Computed values

InOsBa$_2$O$_6$ (Fm$\bar{3}$m), neutral In monovacancy (VIn), 40 atoms per supercell, pure elements as reference
functional: MACE-MPA-0+D3(BJ) (machine-learned potential)
remark: not the ground state
formation energy E$_f$: 1.7 eV

LiFrPo (P4/nmm), neutral Cu in an interstitial position ($\mathrm{Cu_{i}}$), 24 atoms per supercell, pure elements as reference
functional: MS-PBEl
remark: doubtful: it includes the strain energy of another functional's geometry
formation energy E$_f$: 3.2 eV

Al$_5$InAs$_5$Sb (Cm), neutral H in an interstitial position ($\mathrm{H_{i}}$), 36 atoms per supercell, pure elements as reference
functional: r2SCAN+rVV10
formation energy E$_f$: 1.4 eV

Nb$_2$SnBaO$_8$ (P$\bar{1}$), neutral O monovacancy (VO) (site 1 of 3), 36 atoms per supercell, pure elements as reference
functional: r²SCAN
formation energy E$_f$: 4.4 eV

Na2AgP (Cmcm), neutral H interstitial, 32-atom cell, from the pure elements
functional: SCAN+rVV10
remark: doubtful: it includes the strain energy of another functional's geometry
formation energy E$_f$: 0.8 eV

LaTiO3 (R-3c), neutral He interstitial, 30-atom cell, from the pure elements
functional: GGA-PBEsol
formation energy E$_f$: 1.9 eV

B33 PtHf (Cmcm), neutral Hf monovacancy (VHf), Hf-rich limit, 24-atom supercell
functional: r2SCAN+SOC
remark: doubtful: it includes the strain energy of another functional's geometry
formation energy E$_f$: 4.1 eV

Sn$_2$AgTeSe$_3$ (R$\bar{3}$m), neutral Sn-on-Se antisite (SnSe), 28 atoms per supercell, pure elements as reference
functional: GGA-PBEsol
formation energy E$_f$: 0.9 eV

KBiSSe (R3m), neutral Se vacancy, 28-atom cell, from the pure elements
functional: r2SCAN+rVV10
formation energy E$_f$: 2.5 eV

ordered W$_{0.8}$Mo$_{0.2}$ (I4/m), neutral W monovacancy (VW), W-rich limit, 25-atom supercell
functional: PET-OMat-S (machine-learned potential)
formation energy E$_f$: 3.2 eV

TaW5Mo6 (Immm), neutral W-on-Mo antisite (next to 2 Ta and 6 W), 24-atom cell, from the pure elements
functional: rMS-RPBEl
remark: doubtful: it includes the strain energy of another functional's geometry
formation energy E$_f$: 0.1 eV

W$_3$ZrHf$_2$C$_6$ (C2/m), neutral Zr-on-Hf antisite (ZrHf), 24 atoms per supercell, pure elements as reference
functional: HSE06
remark: doubtful: it includes the strain energy of another functional's geometry
formation energy E$_f$: 0.0 eV